DFT results

We ran HSE06 hybrid DFT on ordered Mg0.25Zn0.75O (Pc, No. 7) (remark: doubtful: it includes the strain energy of another functional's geometry) and found that its relative energy vs. Cc ordering is -0.168 meV per atom. We ran PET-MAD-S 1.6+D3(BJ) (machine-learned potential) on AlGa2Sb3 (Cm, No. 8) (atomic ordering with Cm symmetry) and found that its relative energy vs. Cc ordering is -0.689 meV per atom. When AlInScN3 (Cm, No. 8) (Cm configuration, 29% heteroatomic pairs) is calculated with r2SCAN+rVV10 (remark: doubtful: it includes the strain energy of another functional's geometry), the relative energy vs. Cc ordering is -1.570 meV per atom.